{"formula": "stannite-type ZnCu2GeTe4", "case": "Nb at the Cu position, sublattice concentration 1/8", "xc": "DFT (PBEsol)", "ΔE_sub [eV]": 1.58}
{"formula": "Mg4Rh7As6", "sg": "Im-3m", "case": "Cu substituting for Mg, 1 in 8", "xc": "DFT (PBEsol)", "ΔE_sub [eV]": 1.71}
{"formula": "tetragonal ZnMg2O3", "sg": "P4_2/mmc", "case": "Hg at the Zn position, sublattice concentration 1/8", "xc": "DFT-LDA", "remark": "doubtful: it includes the strain energy of another functional's geometry", "ΔE_sub [eV]": 2.73}
{"formula": "orthorhombic BaSi2", "sg": "Pnma", "case": "Be at the Si position (site 3 of 3), sublattice concentration 1/16", "xc": "mBEEF", "remark": "doubtful: it includes the strain energy of another functional's geometry", "ΔE_sub [eV]": 1.98}
{"formula": "tetragonal ZrHf4CN4", "sg": "I4mm", "case": "As at the N position (site 1 of 4), sublattice concentration 1/20", "xc": "DFT (r2SCAN)", "remark": "doubtful", "ΔE_sub [eV]": 4.96}
{"formula": "monoclinic ordered Sn0.2Si0.8C", "sg": "Cm", "case": "P at the C position (site 2 of 5), sublattice concentration 1/15", "xc": "DFT (r2SCAN)", "ΔE_sub [eV]": 1.84}
{"formula": "cubic Mo", "sg": "Im-3m", "case": "substitutional Na, sublattice concentration 1/32", "xc": "DFT (r2SCAN)", "remark": "doubtful", "ΔE_sub [eV]": 3.17}
{"formula": "CaMgScIn", "sg": "F-43m", "case": "Li substituting for Mg, 1 in 8", "xc": "PET-OMat-S (machine-learned potential)", "ΔE_sub [eV]": 0.03}
{"formula": "trigonal Pt3VS8", "sg": "P-3m1", "case": "Rh at the Pt position (site 1 of 2), sublattice concentration 1/9", "xc": "SOGGA", "remark": "doubtful: it includes the strain energy of another functional's geometry", "ΔE_sub [eV]": -0.17}
{"formula": "triclinic CdPb3SSe3", "sg": "P1", "case": "Ag at the Cd position, sublattice concentration 1/4", "xc": "DFT (PBEsol)", "ΔE_sub [eV]": 1.26}
{"formula": "In3NP2", "sg": "Imm2", "case": "Se substituting for P, 1 in 10", "xc": "r²SCAN+SOC", "remark": "doubtful: it includes the strain energy of another functional's geometry", "ΔE_sub [eV]": -0.27}
{"formula": "monoclinic In2CdS2Se2", "sg": "C2", "case": "Te at the S position, sublattice concentration 1/10", "xc": "DFT (PBEsol)", "ΔE_sub [eV]": 0.59}